| Compound | Symmetry | Case | Method | Remark | Result |
|---|---|---|---|---|---|
| amorphous In-Ga-Zn oxide (In:Ga:Zn = 3:1:2) | - | In atom (bonded to 5 O; 2.68 Å from the defect) at an O vacancy with one H 4.4 Å away (charge -1; as H on metal; the missing O was bonded to 3 In; the metals nearest to the vacant site are In at 1.5 Å, In at 2.2 Å, Ga at 2.5 Å, In at 2.7 Å and In at 3.5 Å) | LAK on r2SCAN geometries | such values missed their lab check, which had only other elements; a learned potential made the glass; it may ionize in a larger cell; metals trap two of the electrons, and in HSE06 such forms are almost never as stable as charge +1; includes a lasting rearrangement of the glass | quadrupole coupling C_Q of ¹¹⁵In -221 MHz |
| monoclinic HfO$_2$ | P2$_1$/c | defect pair of a Ba atom occupying a Hf lattice site and a Li interstitial defect (Ba$_{\mathrm{Hf}}$–Li$_{\mathrm{i}}$), charge 0, spin 1/2, about C1 symmetry, nucleus: Ba with 8 O at 2.37 to 3.21 Å, part of the defect, 4.41 Å from the atom with the most spin | HSE06 | this charge is never the stable one; the isotropic part lacks core polarization | principal ¹³⁷Ba hyperfine value (smallest in size) 30.6 MHz; principal ¹³⁷Ba hyperfine value (middle in size) 30.9 MHz; principal ¹³⁷Ba hyperfine value (largest in size) 81.1 MHz |
| CoH(PF$_3$)$_3$(ads) → CoH(PF$_3$)$_2$(ads) + PF$_3$(ads) on mixed-terminated (Co/Si) CoSi$_2$(110) | - | - | optB88-vdW//rev-vdW-DF2 | this method puts whole depositions too far uphill | reaction energy (each species adsorbed separately) -0.54 eV |
| the reaction IrF2* → IrF* + F* on Ir(100) | - | - | harmonic transition-state theory on r2SCAN+rVV10//rev-vdW-DF2 | the same calculation in rev-vdW-DF2 missed its lab check on barriers | log10 of the forward rate constant in s⁻¹ (200 °C) 11.4; log10 of the forward rate constant in s⁻¹ (300 °C) 11.6; log10 of the forward rate constant in s⁻¹ (400 °C) 11.7; log10 of the backward rate constant in s⁻¹ (300 °C, per site at unit coverages) 4.8 |